r2SCAN+rVV10 predicts that the etch step (*N)SiF3 + H2O(g) → *NH + SiF3(OH)(g) (H2O breaking the last Si-N back bond; once the site has reacted with 2 HF) on amorphous Si3N4 with 4.3 NH2 and 4.3 NH per nm² (at the Si that starts bonded to F at 1.58, F at 1.58, F at 1.58 and N at 1.67 Å, whose 1.67 Å bond breaks, 1.16 nm² cell) (remark: its edge-sharing tetrahedra may be unusually reactive; one patch of a glass that a learned potential made; one site of one small amorphous model; the surface is metastable, as it has a lower form) has a ZPE contribution to the overall reaction energy (reactants and products both separated) of 0.04 eV.

r2SCAN+rVV10 predicts that the ligand transfer F* + AlCl(CH3)2 → CH3* + AlFCl(CH3), which hands CH3 to a top Zn atom (originally bonded to 5 F; already with 1 CH3 in place of as many F) on (110)-oriented ZnF2 surface (1.65 nm² cell) (remark: other bonds change too; the ligand ends on another atom) has a zero-point contribution to the reaction energy with reactants and products both at infinite separation of 0.03 eV.

r2SCAN+rVV10 predicts that the reaction InMe3 → InMe2* + Me* (dissociative adsorption) on bare W(110) surface (1.13 nm² cell) (remark: other bonds change too) has a difference in zero-point energy between the product and the separated reactants (product minus reactants) of -0.02 eV.

r2SCAN+rVV10 gives the reaction Si-O + HBr → Si-Br + H-O of one molecule with one Si-O bond in glassy MgSiO3 (at one 1.61 Å bond picked as typical, with the attacked Si bonded to 4 O, and the leaving O to 1 Si and 2 Mg at angles of 112° and 125° to the bond) (remark: a learned potential made the glass; other bonds change too; the molecule splits at another bond first; counted from a lower form of the glass) a zero-point contribution to the energy of reaction (referenced to the isolated molecule and pristine glass) of 0.15 eV.

r2SCAN+rVV10 gives the etch step H(g) → H (on its neighbour Si), with the surface's Ge-Si parted (the first reaction of H• near the Ge-Si dimer bond of (*Si)2(*SiF)GeF) on Si0.5Ge0.5(100)-(2×1), with one F on each dimer atom (near the site: one Si atom starts bonded to F at 1.59, Ge at 2.38, Ge at 2.39, Ge at 2.46 Å, 1.22 nm² cell) (remark: its electronic state is in doubt; one random arrangement of the alloy) a reaction ZPE change, ΔZPE_rxn (product minus separated reactants) of 0.20 eV.

r2SCAN+rVV10 predicts that the reaction N2H4(g) + H* → N2H3* + H2(g) (exchange with a surface group; the molecule's H atom bonds to the surface group's H atom, and the rest of the molecule stays on the surface) at a surface Al atom on H-covered AlN(0001) (H on three top atoms in four, 1.00 nm² cell) (remark: other bonds change too) has a zero-point contribution to the reaction energy, with reactants and products each at infinite separation of -0.12 eV.

r2SCAN+rVV10 gives the reaction Hf-O + HBr → Hf-Br + H-O of one molecule with one Hf-O bond in glassy HfSiO4 (at one 2.01 Å bond picked for a low transition state, with the attacked Hf bonded to 6 O, and the leaving O to 1 Si and 1 Hf at an angle of 103° to the bond) (remark: a learned potential made the glass; other bonds change too; the molecule falls apart with no barrier; the attacked bond doesn't fully break) a zero-point contribution to the energy of reaction (referenced to the isolated molecule and pristine glass) of 0.15 eV.

r2SCAN+rVV10 predicts that the reaction O-H* + Hf(NEtMe)4 → O-Hf(NEtMe)3* + HNEtMe (first ligand exchange) on a-Ta2O5 at a surface coverage of 4.7 OH/nm² (1.27 nm² cell) (remark: one patch of a glass that a learned potential made) has a zero-point contribution to the reaction energy, with reactants and products each at infinite separation of 0.03 eV.

r2SCAN+rVV10 gives the reaction Si-O + H2 → Si-H + H-O of one molecule with one Si-O bond in glassy La2Si2O7 (at one 1.61 Å bond picked as typical, with the attacked Si bonded to 4 O, and the leaving O to 1 Si and 2 La at angles of 100° and 143° to the bond) (remark: a learned potential made the glass; other bonds change too; the attacked bond doesn't fully break) a zero-point contribution to the energy of reaction (referenced to the isolated molecule and pristine glass) of 0.22 eV.

r2SCAN+rVV10 gives the reaction Ge-Ge + NH3 → Ge-NH2 + H-Ge of one molecule with one Ge-Ge bond in glassy GeSe (at one 2.5 Å bond picked for a low transition state, with the attacked Ge bonded to 4 Ge, and the leaving Ge to 3 Se and 1 Ge at angles of 92°, 93° and 148° to the bond) (remark: a learned potential made the glass; other bonds change too) a zero-point contribution to the energy of reaction (referenced to the isolated molecule and pristine glass) of 0.03 eV.

r2SCAN+rVV10 gives the reaction O-Zr(NMe2)3* + O → O-Zr(NMe2)2(NMeCH2)* + OH (hydrogen abstraction by a radical; following O-H* + Zr(NMe2)4 → O-Zr(NMe2)3* + HNMe2; the grafted Zr is bonded to one O and one OH of the surface) on hydroxylated α-cristobalite SiO2(101) with 4.9 single silanols per nm² (1.63 nm² cell) (remark: other bonds change too; the starting surface has a lower form) a ΔE_ZPE of the overall reaction, from separated reactants to separated products of -0.13 eV.

r2SCAN+rVV10 predicts that the reaction Si2Cl6(g) → SiCl3* + SiCl3* (dissociative adsorption) at neighbouring atoms of two dimers in one row (bare Si and bare Si) on otherwise hydrogen-terminated Si(001) 2x1 surface (2.36 nm² cell) has a difference in zero-point energy between the product and the separated reactants (product minus reactants) of 0.04 eV.

r2SCAN+rVV10 predicts that the reaction Hf-N + H2 → Hf-H + H-N of one molecule with one Hf-N bond in amorphous Hf2Si2O5N2 (at one 2.05 Å bond picked for a low product, with the attacked Hf bonded to 3 N and 3 O, and the leaving N to 1 Si and 2 Hf at angles of 116° and 130° to the bond) (remark: a learned potential made the glass; other bonds change too; the attacked bond doesn't fully break) has a zero-point contribution to the energy of reaction (referenced to the isolated molecule and pristine glass) of 0.26 eV.

r2SCAN+rVV10 predicts that the reaction F* + H* → HF(g) (recombinative desorption) at two neighbouring top atoms (C-F and C-H) on otherwise H-covered diamond(111) (0.88 nm² cell) (remark: a structure isn't fully relaxed) has a ΔZPE (reactants → separated products) of -0.19 eV.

r2SCAN+rVV10 predicts that the reaction Cl* + H* → HCl(g) (recombinative desorption) at two top atoms that face each other across a trough (In-Cl and N-H) on otherwise clean InN(10-10) (1.61 nm² cell) has a zero-point vibrational contribution to the energy of reaction to the separated products of -0.16 eV.